| Formula | System | Theory | Remark | Mean length of the stretching bonds [Å] |
|---|---|---|---|---|
| OH-terminated α-cristobalite SiO2(101) with 4.9 single Si-OH groups per nm² | band of the antisymmetric C-H stretch of CH3 bonded to C (2 modes per cell) at the reacting site after the step O-H* + Hf(MeCp)2Me(OMe) → O-Hf(MeCp)Me(OMe)* + MeCpH, lateral cell size 1.6 nm² | GGA-PBEsol | the product may have lower forms | 1.103 |
| a-HfO2 with 6.7 surface OH sites per nm² | band of the O-H stretch of OH bonded to two Hf (one mode per cell) at the reacting site before the step O-H* + SiMe3(NMe2) → O-SiMe3* + HNMe2, lateral cell size 1.2 nm² | rev-vdW-DF2 | one small patch, and a learned potential made the glass | 0.969 |